[r2SCAN meta-GGA] InNi2P (space group Pmmn): mean imaginary dielectric constant ε₂ due to interband transitions at wavelengths of 800 to 2500 nm = 31
[r2SCAN meta-GGA] AlGa2MgSr (space group I-4m2): mean imaginary dielectric constant ε₂ due to interband transitions at wavelengths of 800 to 2500 nm = 20
[r2SCAN meta-GGA] VTaHf2Ge2 (space group Immm): mean imaginary dielectric constant ε₂ due to interband transitions at wavelengths of 800 to 2500 nm = 31
[r2SCAN meta-GGA] ZrNb3Ru4 (space group Pmmm): mean imaginary dielectric constant ε₂ due to interband transitions at wavelengths of 800 to 2500 nm = 33
[r2SCAN meta-GGA] SnHf4AsN2 (space group P-6m2): mean imaginary dielectric constant ε₂ due to interband transitions at wavelengths of 800 to 2500 nm = 33
[r2SCAN meta-GGA] Nb6Si5 (space group Ibam): mean imaginary dielectric constant ε₂ due to interband transitions at wavelengths of 800 to 2500 nm = 43
[r2SCAN meta-GGA] RhHfGe (space group P-62m): mean imaginary dielectric constant ε₂ due to interband transitions at wavelengths of 800 to 2500 nm = 24
[r2SCAN+rVV10] BaSrPd (space group P3m1): mean imaginary dielectric constant ε₂ due to interband transitions at wavelengths of 800 to 2500 nm = 24
[r2SCAN meta-GGA] Ag2PtBa (space group R3m): mean imaginary dielectric constant ε₂ due to interband transitions at wavelengths of 800 to 2500 nm = 16
[r2SCAN meta-GGA] SnTaTiC (space group P-6m2): mean imaginary dielectric constant ε₂ due to interband transitions at wavelengths of 800 to 2500 nm = 34
[r2SCAN meta-GGA] PdMoHf2 (space group P4/mmm): mean imaginary dielectric constant ε₂ due to interband transitions at wavelengths of 800 to 2500 nm = 38
[r2SCAN meta-GGA] Sc5HfN5 (space group C2/m): mean imaginary dielectric constant ε₂ due to interband transitions at wavelengths of 800 to 2500 nm = 15
[r2SCAN meta-GGA] RuNiCr2 (space group I4/mmm): mean imaginary dielectric constant ε₂ due to interband transitions at wavelengths of 800 to 2500 nm = 61
[r2SCAN meta-GGA] La6C2O3N (space group C2/m): mean imaginary dielectric constant ε₂ due to interband transitions at wavelengths of 800 to 2500 nm = 2.9
[r2SCAN meta-GGA] NiCo (space group C2/m): mean imaginary dielectric constant ε₂ due to interband transitions at wavelengths of 800 to 2500 nm = 35
[r2SCAN meta-GGA] Sn2Ni2La (space group I4/mmm): mean imaginary dielectric constant ε₂ due to interband transitions at wavelengths of 800 to 2500 nm = 16
[r2SCAN meta-GGA] Sn3AgCa2 (space group Cm): mean imaginary dielectric constant ε₂ due to interband transitions at wavelengths of 800 to 2500 nm = 34
[r2SCAN meta-GGA] Al2Ir2Sr (space group I4/mmm): mean imaginary dielectric constant ε₂ due to interband transitions at wavelengths of 800 to 2500 nm = 26
[r2SCAN meta-GGA] Al2Zn3Au8 (space group Cmmm): mean imaginary dielectric constant ε₂ due to interband transitions at wavelengths of 800 to 2500 nm = 45
[r2SCAN meta-GGA] ZnIr4La2As3 (space group P-4m2): mean imaginary dielectric constant ε₂ due to interband transitions at wavelengths of 800 to 2500 nm = 22
[r2SCAN meta-GGA] Pd4LaS2 (space group P42/mnm): mean imaginary dielectric constant ε₂ due to interband transitions at wavelengths of 800 to 2500 nm = 13
[r2SCAN meta-GGA] La4Ir2Pt (space group I-42d): mean imaginary dielectric constant ε₂ due to interband transitions at wavelengths of 800 to 2500 nm = 42
[r2SCAN meta-GGA] In3Ag2IrY3 (space group P-62m): mean imaginary dielectric constant ε₂ due to interband transitions at wavelengths of 800 to 2500 nm = 30
[r2SCAN meta-GGA] Sc4Co2NiGa (space group R-3m): mean imaginary dielectric constant ε₂ due to interband transitions at wavelengths of 800 to 2500 nm = 32